Computed values

Calculations on a P-on-B substitution (P_B) in cubic BAs (space group No. 216) (in the q = +2 charge state) with HSE06 (remark: from a small supercell, whose images affect the defect strongly) yield a phosphorus–arsenic distance for the 4 closest arsenic neighbors of 2.28 Å and a force constant k of the P–As stretch (4 nearest As atoms) of 10.0 eV/Å².
Calculations on an O atom (bonded to 3 In and 1 Ga; 3.06 Å from the defect) at an O vacancy holding one H (charge -1; as H on metal; the missing O was bonded to 1 In and 2 Ga; nearest metals Ga at 1.7 Å, Ga at 1.9 Å, In at 2.0 Å, In at 3.2 Å and Ga at 3.2 Å) in amorphous In-Ga mixed oxide with a molar In-to-Ga ratio of 3:1 with HSE06 on r²SCAN geometries (remark: such values missed their lab check; a learned potential made the glass; it may ionize in a larger cell; metals trap two of the electrons, and in HSE06 such forms are almost never as stable as charge +1) yield a ¹⁷O QCC (C_Q) of 2.99 MHz.
Calculations on the gas-phase dissociative ionization e⁻ + W(vinyl)Cl5 → W(vinyl)Cl4⁺ + Cl + 2 e⁻ with B2GP-PLYP-D3(BJ)//ωB97X-D3(BJ) (remark: not checked against measurements) yield a minimum energy thermochemically required for the reaction at 0 K of 10.01 eV.
With r²SCAN+rVV10, we obtain for ZrO2 (polar orthorhombic Pca2₁) doped with Co on 3.12% of the cation sublattice and charge-balanced by vacancies on 1.56% of O sites (zero pressure, single Zr31CoO63 SQS realization, uniform (no nucleation or domain walls) switching through the tetragonal phase) a volume per cation site (TS) of 33.86 Å³ and a calculated E_gap (at the transition state) of 2.27 eV.